## InAlN2 (P3m1), (11-20) surface, 6.7 Å film
HSE06 results
conduction band minimum below the vacuum level: 3.96 eV

## monoclinic Sb$_2$SeTe$_2$ (Cm), two-dimensional structure, layer count 2
r²SCAN+rVV10 results
remark: doubtful
conduction band minimum below the vacuum level: 4.67 eV